{"compound": "L12 ScAl3", "space_group": "Pm-3m", "system": "-1.5% biaxial strain in the (110) plane", "lab value": "unstrained ScAl3 (Pm-3m): density 3.032 g/cm³ (X-ray density)", "method": "DFT-PBEsol", "volumetric mass density [g/cm3]": 3.167, "mean nearest-neighbour distance [angstrom]": 2.836, "min. Al–1NN distance [angstrom]": 2.836, "maximum first-shell Al–neighbour separation r_max [angstrom]": 2.902, "out-of-plane strain normal to (110) [%]": 0.790}